Simulation summary

## In4SnC2S [P-6m2]
LDA results
remark: doubtful: it includes the strain energy of another functional's geometry
ΔH_f: 0.50 eV/atom

## orthorhombic Mg2Te3Zn [Immm, #71]
r²SCAN results
ΔH_f: -0.71 eV/atom

## hexagonal molybdenum digermanide [P6222, #180]
PET-OMAD-S (machine-learned potential) results
ΔH_f: -0.23 eV/atom

## hexagonal PtSiTi [P63mc, #186]
PET-OMat-S (machine-learned potential) results
ΔH_f: -0.91 eV/atom

## rhombohedral B6LaNi12 [R-3m, #166]
HSE06 results
ΔH_f: -0.33 eV/atom

## orthorhombic AlFe2Ge [Fmm2, #42], magnetic ordering: ferromagnetic
PBEsol results
ΔH_f: -0.31 eV/atom

## InGa3P2Sb2 [I-4m2]
r²SCAN results
ΔH_f: -0.25 eV/atom

## monoclinic AgAu2Pd2Zn2 [C2/m, #12]
PET-OMat-S (machine-learned potential) results
ΔH_f: -0.27 eV/atom

## tetragonal HfPd12TiV2 [I4/mmm, #139]
PBEsol results
ΔH_f: -0.51 eV/atom

## rhombohedral F6GeRh [R-3, #148]
r²SCAN results
ΔH_f: -2.13 eV/atom

## NiAu5 [C2/m]
r²SCAN results
ΔH_f: 0.06 eV/atom

## tetragonal CGa2LaOs2 [P4/mmm, #123]
LDA results
ΔH_f: -0.30 eV/atom

## tetragonal MgPt2Sc3 [P4/mmm, #123]
PET-OMat-S (machine-learned potential) results
ΔH_f: -0.86 eV/atom

## trigonal Fe2O6Y [P-31m, #162]
SCAN+rVV10 results
ΔH_f: -2.20 eV/atom

## trigonal As2Bi4S3 [P-3m1, #164]
MS2 results
remark: doubtful: it includes the strain energy of another functional's geometry
ΔH_f: -0.17 eV/atom

## tetragonal CrNiPd6 [P4/mmm, #123]
HSE06 results
remark: not the ground state; doubtful
ΔH_f: -0.17 eV/atom

## TaNb6Au [Amm2]
PET-MAD-S 1.6 (machine-learned potential) results
ΔH_f: -0.06 eV/atom

## TiTa4Mo [F-43m]
PET-OMat-S (machine-learned potential) results
ΔH_f: 0.26 eV/atom

## hexagonal LiO2Y [P63/mmc, #194]
RPA@r²SCAN results
ΔH_f: -3.11 eV/atom

## monoclinic CuNi3Sn3 [Cm, #8]
LDA results
remark: doubtful: it includes the strain energy of another functional's geometry
ΔH_f: -0.15 eV/atom

## tetragonal Cu2GaMnSe4 [I-42m, #121]
r²SCAN results
remark: doubtful: it includes the strain energy of another functional's geometry
ΔH_f: -0.56 eV/atom

## hexagonal AgAsCa [P63mc, #186]
SevenNet-l3i5 (machine-learned potential) results
ΔH_f: -0.77 eV/atom

## rhombohedral HgSe7Zn6 [R3m, #160]
r²SCAN+SOC results
ΔH_f: -0.75 eV/atom

## trigonal Se4SnTe2W2 [P3m1, #156]
PET-MAD-S 1.6 (machine-learned potential) results
remark: doubtful: it includes the strain energy of another functional's geometry
ΔH_f: -0.30 eV/atom